Computed values

Formula & Space group & Case & Functional & Remark & Result \\
\hline
cubic NaPd$_{3}$O$_{4}$ & Pm-3n & r2SCAN lattice parameters and atomic positions & r2SCAN+SOC & - & resistivity–mean free path product, constant-λ approximation 21.7 ×10⁻¹⁶ Ω m² \\
Au3Cd & Pm-3m & r2SCAN structure & DFT (PBEsol) & - & resistivity–mean free path product, constant-λ approximation 8.96 ×10⁻¹⁶ Ω m² \\
hexagonal titanium aluminum carbide 312 & P6$_{3}$/mmc & r2SCAN lattice parameters and atomic positions & DFT (PBEsol) & - & product of bulk resistivity and electron mean free path for current along a, with constant mean free path 14.5 ×10⁻¹⁶ Ω m²; ρ₀λ product along c (constant mean free path approximation) 62.5 ×10⁻¹⁶ Ω m²; ρ$_{0λ}$ from the directionally averaged conductivity in the constant-mean-free-path approximation 19.5 ×10⁻¹⁶ Ω m² \\
tetragonal magnesium & I4/mmm & r2SCAN lattice parameters and atomic positions & hybrid DFT (HSE06) & in the main functional it relaxed into a higher symmetry; the lattice has imaginary phonons at 295 K in one or more functionals & product of bulk resistivity and electron mean free path for current along a, with constant mean free path 7.82 ×10⁻¹⁶ Ω m²; ρ₀λ product along c (constant mean free path approximation) 7.84 ×10⁻¹⁶ Ω m²; ρ$_{0λ}$ from the directionally averaged conductivity in the constant-mean-free-path approximation 7.83 ×10⁻¹⁶ Ω m² \\
tetragonal Nb$_{3}$Au$_{2}$ & I4/mmm & r2SCAN lattice parameters and atomic positions & LAK & - & product of bulk resistivity and electron mean free path for current along a, with constant mean free path 11.0 ×10⁻¹⁶ Ω m²; ρ₀λ product along c (constant mean free path approximation) 17.1 ×10⁻¹⁶ Ω m²; ρ$_{0λ}$ from the directionally averaged conductivity in the constant-mean-free-path approximation 12.4 ×10⁻¹⁶ Ω m² \\
K & Fm-3m & r2SCAN structure & hybrid DFT (HSE06) & - & resistivity–mean free path product, constant-λ approximation 23.0 ×10⁻¹⁶ Ω m² \\
tetragonal LaPd$_{2}$Si$_{2}$ & I4/mmm & r2SCAN lattice parameters and atomic positions & DFT (PBEsol) & - & product of bulk resistivity and electron mean free path for current along a, with constant mean free path 15.1 ×10⁻¹⁶ Ω m²; ρ₀λ product along c (constant mean free path approximation) 8.63 ×10⁻¹⁶ Ω m²; ρ$_{0λ}$ from the directionally averaged conductivity in the constant-mean-free-path approximation 12.1 ×10⁻¹⁶ Ω m² \\
Au3In2 & P-3m1 & r2SCAN structure & DFT (r2SCAN) & the lattice has imaginary phonons at 295 K in one or more functionals & product of bulk resistivity and electron mean free path for current along a, with constant mean free path 11.9 ×10⁻¹⁶ Ω m²; ρ₀λ product along c (constant mean free path approximation) 15.2 ×10⁻¹⁶ Ω m²; ρ$_{0λ}$ from the directionally averaged conductivity in the constant-mean-free-path approximation 12.9 ×10⁻¹⁶ Ω m² \\
RbHg2 & Imma & r2SCAN structure, axes a < b < c & DFT (r2SCAN) & - & product of bulk resistivity and electron mean free path for current along a, with constant mean free path 20.1 ×10⁻¹⁶ Ω m²; (ρ₀λ)_b, constant mean free path 19.7 ×10⁻¹⁶ Ω m²; ρ₀λ product along c (constant mean free path approximation) 27.8 ×10⁻¹⁶ Ω m²; ρ$_{0λ}$ from the directionally averaged conductivity in the constant-mean-free-path approximation 22.0 ×10⁻¹⁶ Ω m² \\
tetragonal LuCu$_{4}$Al$_{8}$ & I4/mmm & r2SCAN lattice parameters and atomic positions & r2SCAN+SOC & - & product of bulk resistivity and electron mean free path for current along a, with constant mean free path 17.9 ×10⁻¹⁶ Ω m²; ρ₀λ product along c (constant mean free path approximation) 15.7 ×10⁻¹⁶ Ω m²; ρ$_{0λ}$ from the directionally averaged conductivity in the constant-mean-free-path approximation 17.1 ×10⁻¹⁶ Ω m² \\
B2 ZrRu & Pm-3m & r2SCAN structure & DFT (r2SCAN) & - & resistivity–mean free path product, constant-λ approximation 17.4 ×10⁻¹⁶ Ω m² \\
L12 LaPb$_{3}$ & - & r2SCAN lattice parameters and atomic positions & hybrid DFT (HSE06) & - & resistivity–mean free path product, constant-λ approximation 10.7 ×10⁻¹⁶ Ω m² \\